r²SCAN+D3(BJ) gives high quartz (O2Si) an electron effective mass m* of 0.53 m_0. In the lab, O2Si (amorphous) shows an electron mass of 0.5 m_e (film, tunnelling effective mass, thermally grown thin oxide, Fowler-Nordheim tunnelling).

rev-vdW-DF2 predicts that ScGe2SbS5 [P3m1] (remark: doubtful) has an electron effective mass m* of 0.77 m_0.

LAK gives Ge2O6Ti [C2] an electron effective mass m* of 1.17 m_0.

DFT (LDA) predicts that Hf2O8SnZr [I-42m] has an electron effective mass m* of 0.90 m_0.

PW91 predicts that ScAlCl6 [R-3] has an electron effective mass m* of 1.49 m_0.

DFT-PBE gives Cs6O2ICl [P-6m2] an electron effective mass m* of 0.37 m_0.

PW91 gives Ba3PbS2O10 [Cm] an electron effective mass m* of 1.35 m_0.

PBE+D3 predicts that Al7P3Sb4 [C2] (remark: doubtful) has an electron effective mass m* of 0.34 m_0.

DFT-PBEsol predicts that GeHfO8SiSn [C2] has an electron effective mass m* of 0.35 m_0.

WC predicts that a sheet of Ge2SSe [P21/m] (3 layers) has an electron effective mass m* of 0.32 m_0.

WC gives MgO3Si [C2/m] an electron effective mass m* of 0.38 m_0.

DFT-PBE predicts that Na2NbO6Ta [R3] has an electron effective mass m* of 2.83 m_0.